D022 TaAl3 (I4/mmm) | PBEsol+DMFT at 600 K with a fixed double counting, paramagnetic | paramagnet's gap by DMFT 0.0 eV | mass enhancement by DMFT 1.06 | electronic heat capacity coefficient γ by DMFT, per formula unit 1.9 mJ/(mol K²) | largest instantaneous local moment along one axis by DMFT 1.68 μB | paramagnet's largest lasting local moment along one axis by DMFT 0.00 μB; vs lab value: band gap 0 eV (metallic, no gap)